DFT results

r²SCAN run on ZnPt₄La [F4̄3m] finished: platinum electric field gradient (Vzz) = -27.4 ×10²¹ V/m², EFG asymmetry (Pt) = 0.00
r²SCAN run on GaPtRuHf [I4̄m2] finished: hafnium electric field gradient (Vzz) = -4.19 ×10²¹ V/m², magnitude of e²qQ/h at the Hf site = 342 MHz, highest nuclear quadrupole resonance frequency of hafnium = 73.2 MHz
r²SCAN run on AlPt₆Ba₂Si [R3̄m] finished: platinum electric field gradient (Vzz) = 26.3 ×10²¹ V/m², EFG asymmetry (Pt) = 0.98
r²SCAN run on RhLa₅ [C2/m] finished: rhodium electric field gradient (Vzz) = -18.3 ×10²¹ V/m², EFG asymmetry (Rh) = 0.02
r²SCAN run on Y8IrZn2 [C2/m] finished: iridium electric field gradient (Vzz) = -8.63 ×10²¹ V/m², EFG asymmetry (Ir) = 0.59, magnitude of e²qQ/h at the Ir site = 170 MHz, highest nuclear quadrupole resonance frequency of iridium = 89.9 MHz
r²SCAN run on Fe5Pt4 [I4/mmm] finished: platinum electric field gradient (Vzz) = -5.04 ×10²¹ V/m², EFG asymmetry (Pt) = 0.07
r²SCAN run on GaAuBa₂ [P2₁/m] finished: gold electric field gradient (Vzz) = -41.5 ×10²¹ V/m², EFG asymmetry (Au) = 0.16, magnitude of e²qQ/h at the Au site = 549 MHz, highest nuclear quadrupole resonance frequency of gold = 276 MHz
r²SCAN run on IrVP [Pnma] finished: iridium electric field gradient (Vzz) = -5.69 ×10²¹ V/m², EFG asymmetry (Ir) = 0.41
r²SCAN run on PtNb₂Si₂ [C2/m] finished: platinum electric field gradient (Vzz) = 14.9 ×10²¹ V/m², EFG asymmetry (Pt) = 0.74
r²SCAN run on VRh8Pt2 [P-1] finished: platinum electric field gradient (Vzz) = 2.64 ×10²¹ V/m², EFG asymmetry (Pt) = 0.78
r²SCAN run on Pt4Zn3In [I4/mmm] finished: platinum electric field gradient (Vzz) = 16.1 ×10²¹ V/m², EFG asymmetry (Pt) = 0.13
r²SCAN run on Zn₂Y₂Ca [P4/mbm] finished: zinc electric field gradient (Vzz) = 3.25 ×10²¹ V/m², EFG asymmetry (Zn) = 0.60, magnitude of e²qQ/h at the Zn site = 9.59 MHz, highest nuclear quadrupole resonance frequency of zinc = 2.71 MHz
r²SCAN run on AuBa₃ [P4/mmm] finished: gold electric field gradient (Vzz) = -1.38 ×10²¹ V/m², EFG asymmetry (Au) = 0.00, magnitude of e²qQ/h at the Au site = 18.3 MHz, highest nuclear quadrupole resonance frequency of gold = 9.16 MHz
r²SCAN run on Al₂AuSc [Cmcm] finished: gold electric field gradient (Vzz) = 23.9 ×10²¹ V/m², EFG asymmetry (Au) = 0.18
r²SCAN run on Pt₂IrFe₃ [P4/mmm] finished: iridium electric field gradient (Vzz) = 3.86 ×10²¹ V/m², EFG asymmetry (Ir) = 0.00, magnitude of e²qQ/h at the Ir site = 76.2 MHz, highest nuclear quadrupole resonance frequency of iridium = 38.1 MHz, platinum electric field gradient (Vzz) = 5.19 ×10²¹ V/m², EFG asymmetry (Pt) = 0.00
r²SCAN run on Zn₇Au₂Ag₂ [C2/m] finished: gold electric field gradient (Vzz) = 8.33 ×10²¹ V/m², EFG asymmetry (Au) = 0.13, magnitude of e²qQ/h at the Au site = 110 MHz, highest nuclear quadrupole resonance frequency of gold = 55.3 MHz
r²SCAN run on Sr3Ag4Au2 [C2/m] finished: gold electric field gradient (Vzz) = 23.2 ×10²¹ V/m², EFG asymmetry (Au) = 0.07, magnitude of e²qQ/h at the Au site = 307 MHz, highest nuclear quadrupole resonance frequency of gold = 154 MHz
r2SCAN+rVV10 run on AuBr2Cl [P21/c] finished: gold electric field gradient (Vzz) = -6.64 ×10²¹ V/m², EFG asymmetry (Au) = 0.76, magnitude of e²qQ/h at the Au site = 87.8 MHz, highest nuclear quadrupole resonance frequency of gold = 47.9 MHz
r²SCAN run on Pt₁₅Mn₄Hf [P4/mmm] finished: hafnium electric field gradient (Vzz) = -2.00 ×10²¹ V/m², magnitude of e²qQ/h at the Hf site = 163 MHz, highest nuclear quadrupole resonance frequency of hafnium = 34.9 MHz
r²SCAN run on Ca2PtCu3Ga4 [P-4m2] finished: platinum electric field gradient (Vzz) = -3.06 ×10²¹ V/m², EFG asymmetry (Pt) = 0.00
r²SCAN run on AuPtNb [Cmcm] finished: platinum electric field gradient (Vzz) = 1.88 ×10²¹ V/m², EFG asymmetry (Pt) = 0.10
r²SCAN run on IrRh₄La₂B₄ [Fmmm] finished: iridium electric field gradient (Vzz) = 20.2 ×10²¹ V/m², EFG asymmetry (Ir) = 0.91
r2SCAN+rVV10 run on AuCs₃HF [P2₁/m] finished: gold electric field gradient (Vzz) = 1.23 ×10²¹ V/m², EFG asymmetry (Au) = 0.23, magnitude of e²qQ/h at the Au site = 16.3 MHz, highest nuclear quadrupole resonance frequency of gold = 8.23 MHz
r2SCAN+rVV10 run on Bi₂Sn₂Hg [C2/m] finished: mercury electric field gradient (Vzz) = -6.39 ×10²¹ V/m², EFG asymmetry (Hg) = 0.59, magnitude of e²qQ/h at the Hg site = 59.8 MHz, highest nuclear quadrupole resonance frequency of mercury = 31.6 MHz